Calculated properties

Crystal, Space group, Theory, Mean interatomic distance between rubidium and its 6 nearest neighbouring atoms [Å], Mean interatomic distance between potassium and its 6 nearest neighbouring atoms [Å]
Cs6KRbBr4I4, C2/m, DFT (PBEsol), 3.472, 3.407